AlB2-type MoB₂, Ga_Mo, 1 in 8
functional: HSE06
substitution energy: 2.57 eV

FePd₅, (010) film, about 11 Å thick, with Pt for the outermost Pd
functional: HSE06
work function: 5.37 eV